Simulation summary

AgCd2AlS4 (I-42m, no. 121), tin on the aluminum site, 1/4 substitution / GGA-PBEsol / energy of substitution: 2.56 eV
Ta4FeP (P4/mcc, no. 124), niobium on the tantalum site, 1/16 substitution / TM (remark: doubtful: it includes the strain energy of another functional's geometry) / energy of substitution: 0.01 eV
Ba5SSe4 (Immm, no. 71), chlorine on the selenium site (site 2 of 2), 1/20 substitution / MACE-MPA-0 (machine-learned potential) / energy of substitution: -0.39 eV
Ag2HPO4 (P3112, no. 151), mercury on the silver site (5-fold site), 1/6 substitution / MACE-MPA-0 (machine-learned potential) / energy of substitution: 0.10 eV
Cs2InBiI6 (R-3, no. 148), antimony on the bismuth site, 1/4 substitution / r²SCAN / energy of substitution: 0.55 eV
ZnSiO3 (Ibam, no. 72), iron on the silicon site, 1/8 substitution / r²SCAN / energy of substitution: 6.04 eV
Hg2SiTe4 (I-4, no. 82), aluminum on the silicon site, 1/5 substitution / r²SCAN / energy of substitution: -0.53 eV
Sr2Au4AgZn3 (C222, no. 21), cobalt on the zinc site (5-fold site), 1/9 substitution / GGA-PBEsol (remark: doubtful) / energy of substitution: 1.48 eV
Cs2Ba3Cu2Sb2S10 (P-1, no. 2), phosphorus on the sulfur site (site 1 of 5), 1/20 substitution / SevenNet-0 (machine-learned potential) / energy of substitution: 1.30 eV
Nb4AlC2P (P-6m2, no. 187), germanium on the aluminum site, 1/4 substitution / DFT-LDA (remark: doubtful: it includes the strain energy of another functional's geometry) / energy of substitution: -0.14 eV
MgCd3S3Se (P1, no. 1), copper on the cadmium site (next to 3 S and 1 Se), 1/12 substitution / DFT-LDA (remark: doubtful: it includes the strain energy of another functional's geometry) / energy of substitution: 1.41 eV
Mn3Rh2Se8 (C2/m, no. 12), cobalt on the rhodium site, 1/4 substitution / GGA-PBEsol (remark: not the ground state) / energy of substitution: 0.28 eV
Pd5HgSe (P4/mmm, no. 123), tellurium on the selenium site, 1/4 substitution / r²SCAN / energy of substitution: -0.21 eV
Pb2Sn4S3Se3 (P2/m, no. 10), gallium on the tin site (site 1 of 2), 1/8 substitution / PET-OMAD-S (machine-learned potential) / energy of substitution: 0.37 eV
PdAuO2 (P63/mmc, no. 194), copper on the gold site, 1/8 substitution / BLYP (remark: doubtful: it includes the strain energy of another functional's geometry) / energy of substitution: -0.51 eV
Co3PdNi4 (Pmm2, no. 25), gold on the cobalt site (next to 6 Co, 2 Ni and 4 Pd), 1/12 substitution / GGA-PBEsol / energy of substitution: 0.48 eV
Al4Zr2C5 (R-3m), As substituting for Al (site 2 of 2), 1 in 12 / GGA-PBEsol / energy of substitution: 1.85 eV
W2TiSiC4 (P3m1, no. 156), nitrogen on the carbon site (next to 4 W), 1/16 substitution / GGA-PBEsol / energy of substitution: -1.37 eV
InSb (P3m1, no. 156), palladium on the indium site, 1/18 substitution / r2SCAN+rVV10 (remark: doubtful: it includes the strain energy of another functional's geometry) / energy of substitution: 1.06 eV
Bi2Si3O9 (P63/m, no. 176), ruthenium on the bismuth site, 1/4 substitution / r²SCAN (remark: doubtful: the run may have ended in a false, metastable or unconverged electronic or spin state) / energy of substitution: 3.81 eV
Ti3Bi (Pm-3n), Si substituting for Bi, 1 in 8 / r²SCAN / energy of substitution: -1.42 eV
Sn4SSe7, antimony on the selenium site (site 7 of 7) in a sheet, 1/21 substitution / r2SCAN+rVV10 (remark: doubtful) / energy of substitution: 1.91 eV
W4MoN5 (P-6m2), Bi substituting for W (site 1 of 2), 1 in 16 / GGA-PBEsol (remark: doubtful) / energy of substitution: 1.36 eV
CuSbSnS4 (Imma), P substituting for Sb, 1 in 4 / PET-MAD-S 1.6 (machine-learned potential) / energy of substitution: 0.63 eV